rVV10 run on As₂Bi₄S₃ in P3̄m1, #164, Se at the As position, on 1 of 8 sublattice sites finished: substitution energy E_sub = -0.59 eV
PET-MAD-S 1.6 (machine-learned potential) run on Ga₂Ru₈TaZr₅ in P2/m, #10 finished: Debye temperature (elastic) = 397.4 K
optB86b-vdW run on MgRh₄Zr₃ in R3̄m, #166, neutral vacancy on the Mg sublattice, 32-atom supercell, referenced to the pure elements (remark: doubtful: it includes the strain energy of another functional's geometry) finished: formation energy E_f = 2.13 eV
r²SCAN run on V2Pd3Au3 in Fmmm finished: avg. distance from Au to its 12 NNs = 2.822 Å
HSE run on Cl₆K₂Pu in C2/m, #12, (110) facet, 11.7 Å thick layer finished: computed band gap = 3.29 eV
r²SCAN+rVV10 run on FeNb₂V₃ in P6₃/mmc, #194, (101̄0) facet, 8.6 Å thick layer finished: DOS near E_F (about ±0.2 eV) = 1.187 states/eV per atom
EV93 run on BaZnGe3 in I4mm finished: DOS near E_F (about ±0.2 eV) = 0.317 states/eV per atom
GGA-PBEsol run on Ca6Mg5Al in C2/m, Sn substituting for Mg (site 1 of 3), 1 in 10 finished: substitution energy E_sub = -1.41 eV
GGA-PBEsol run on AlGaTe₃ in Cc, #9 finished: enthalpy of formation = -0.32 eV atom⁻¹
r²SCAN run on Y5Bi4Te in I4/m finished: enthalpy of formation = -1.25 eV atom⁻¹
r²SCAN run on ordered GaP₀.₇₅As₀.₁₂₅Sb₀.₁₂₅ in Amm2, #38, N at the P position (site 3 of 3), dopant: N, 8.33% finished: a-axis lattice constant = 7.779 Å, lattice parameter b = 7.804 Å, lattice parameter c = 10.99 Å, ⟨d_NN⟩ (dopant site, 4-fold coordination) = 2.071 Å, change in cell volume per atom = -3.134 %
GGA-PBEsol run on NiAg2Al5 in R3m, (11-20) surface, 5.7 Å film (remark: doubtful: the cells may differ in a second way, such as a distortion that only some of them made, so their differences needn't come from the stated change) finished: average nearest-neighbor distance = 2.560 Å
r²SCAN run on Ni₅Pt₂ in C2/m, #12, (001) facet, 5.7 Å thick layer finished: E_vac − E_F = 4.31 eV
HISS+SOC run on Cl₄Cs₂I₂Te in I4/mmm, #139, (101) facet, 18.8 Å thick layer finished: E_vac − E_CBM = 3.63 eV
vdW-DF-cx run on NiCu4, (110) film, about 8 Å thick ({210} on the underlying cubic axes), with Ru for the outermost Cu finished: E_vac − E_F = 4.07 eV
PET-MAD-S 1.6 (machine-learned potential) run on ordered BaAg₂Sn₁.₅Ge₀.₅ in Amm2, #38 finished: Voigt–Reuss–Hill shear modulus = 23.41 GPa, polycrystalline Young's modulus (Hill) = 60.92 GPa, maximum zone-centre vibrational frequency of the computational cell = 192.1 cm^-1, mixing energy relative to BaAg₂Sn₂ and BaAg₂Ge₂ in the I4/mmm structure = 0.761 meV atom⁻¹, Poisson's ratio ν_H in the Hill approximation = 0.301, polycrystalline longitudinal sound velocity = 3.374 km/s
GGA-PBEsol run on SrLa3Li2 in P4/mmm finished: DOS near E_F (about ±0.4 eV) = 1.508 states/eV per atom
MGGAC run on GaRhSr₂ in R3m, #160, (112̄0) facet, 10.7 Å thick layer finished: E_vac − E_F = 2.83 eV
r²SCAN run on Bi2Ti2O7 in C2/m, (110) surface, 16.7 Å film finished: computed minimum vertical band gap = 3.133 eV; vs expt.: bulk Bi2Ti2O7 (Fd-3m): band gap = 2.9 eV (powder)
rev-vdW-DF2 run on BaGe₆ in P2₁/m, #11 finished: DOS near E_F (about ±0.4 eV) = 0.336 states/eV per atom
SOGGA run on ordered SnS₀.₅Se₁.₅ in P3m1, #156, neutral vacancy on the S sublattice (site 1 of 2), 36-atom supercell, referenced to the pure elements (remark: doubtful: it includes the strain energy of another functional's geometry) finished: formation energy E_f = 1.20 eV
rVV10 run on MoS₃TaTe in Pm, #6, N at the S position (site 1 of 6), on 1 of 12 sublattice sites finished: substitution energy E_sub = 1.86 eV
TM run on Mo₂Ta₅ in R3̄m, #166, (0001) facet, 6.5 Å thick layer finished: DOS near E_F (about ±0.2 eV) = 1.558 states/eV per atom
r²SCAN run on Co3Pt4Ni2 in C2/m, (001) surface, 15.0 Å film finished: average nearest-neighbor distance = 2.533 Å, film thickness measured between the outermost atomic centers = 13.90 Å, min. internuclear distance = 2.476 Å